A native antimony interstitial (Sb$_\text{i}$) in BiSbTe$_{3}$ (P2/m) (in the growth that favours it most) was studied in r²SCAN+rVV10 with HSE06 band edges (remark: further charges may be stable), where its formation energy with Fermi level at valence band top (charge +3) equals 0.63 eV and its formation energy with Fermi level at valence band top (charge +1) equals 1.65 eV. A gallium dopant on a beryllium site (GaBe) in Be(H$_{2}$PO$_{2}$)$_{2}$ (beryllium hypophosphite) (P4$_{1}$2$_{1}$2) (in equilibrium with the phases into which the crystal would decompose) was studied in r²SCAN+rVV10 with HSE06 band edges, where its formation energy with Fermi level at valence band top (charge +1) equals -2.25 eV, its formation energy with Fermi level at valence band top (charge 0) equals 2.24 eV and its formation energy with Fermi level at valence band top (charge -1) equals 7.07 eV. Within r²SCAN with HSE06 band edges, Al on Si's site in AgGaSiS4 (I-4) (in the growth that favours it most) (remark: further charges may be stable) is found to have a formation energy with Fermi level in mid gap of -0.11 eV. The (31-1) facet of Nb$_{2}$Cr$_{2}$C$_{3}$ (niobium chromium carbide) (C2/m) (outermost layer Cr, subsurface Nb$_{2}$C$_{3}$) was studied in r2SCAN meta-GGA, where its outer atoms move out from slab middle (Cr) equals -0.18 Å. Within r²SCAN+U, the (311) facet of TiV$_{2}$O$_{4}$ (titanium vanadium oxide) (Fd-3m) (outermost layer a half-occupied layer of V, subsurface 4 O, from the bulk band edges) is found to have an electron affinity of 2.52 eV. Within r2SCAN meta-GGA, the (11-1) facet of CaNbF$_{6}$ (calcium niobium fluoride) (C2/m) (outermost layer F, subsurface CaNbF$_{4}$, from the bulk band edges) is found to have an electron affinity of 3.91 eV. The (10-2) facet of CuTi$_{2}$O$_{10}$P$_{2}$ (P2$_{1}$/c) (outermost layer O, subsurface Ti) was studied in r2SCAN meta-GGA, where its moment within spheres of topmost atoms (Cu) equals 0.61 μB. A barium dopant on a strontium site (BaSr) in rock-salt strontium sulfide (Fm-3m) (in the growth that favours it most) was studied in r²SCAN+rVV10 with HSE06 band edges, where its formation energy with Fermi level at valence band top (charge 0) equals 0.32 eV. Within HSE06 hybrid DFT, the (100) facet of ordered Mg$_{0.75}$Cd$_{0.25}$Te (P-4m2) (outermost layer Mg$_{2}$Te$_{2}$, subsurface MgCdTe$_{2}$, from the bulk band edges) is found to have an ionization energy of 6.14 eV. The (100) facet of intermetallic HfAg (P4/nmm) (outermost layer HfAg, subsurface HfAg) was studied in r2SCAN meta-GGA, where its tensile surface stress averaged over directions equals 2.1 N/m. The (210) facet of ordered Cd$_{0.25}$Zn$_{0.75}$S (P-43m) (outermost layer Cd (out of CdZn), subsurface S, a half-occupied layer of Zn and S, from the bulk band edges) was studied in HSE06 hybrid DFT, where its electron affinity equals 3.10 eV. The (101) facet of V$_{2}$C (divanadium carbide) (Pnma) (outermost layer V, subsurface V and V) was studied in r2SCAN meta-GGA, where its outer atoms move out from slab middle (V) equals -0.12 Å. The (100) facet of Ti$_{3}$SnO$_{8}$ (titanium tin oxide) (P2) (outermost layer 2 O, subsurface TiSn, from the bulk band edges) was studied in HSE06 hybrid DFT, where its ionization energy equals 9.03 eV. Interstitial S in MgS (R3m) was studied in DD-RSH-CAM (remark: further charges may be stable), where its transition level above valence band (+4/+2) equals 0.20 eV, its transition level below conduction band (+4/+2) equals 5.40 eV, its transition level above valence band (+2/0) equals 1.43 eV, its transition level below conduction band (+2/0) equals 4.17 eV, its transition level above valence band (0/-2) equals 4.03 eV and its transition level below conduction band (0/-2) equals 1.57 eV. A gallium-on-copper antisite defect (GaCu) in Ga$_{2}$CuAsTe$_{2}$ (I-4m2) (in the growth that favours it most) was studied in r²SCAN+rVV10 with HSE06 band edges (remark: further charges may be stable), where its formation energy with Fermi level at valence band top (charge +2) equals 0.37 eV and its formation energy with Fermi level at valence band top (charge 0) equals 1.65 eV. Within r2SCAN meta-GGA, cubic SrSnO3 (Pm-3m) is found to have a nearest neighbours (Sn–O) of 2.03 Å and a nearest neighbours (Sr–O) of 2.87 Å.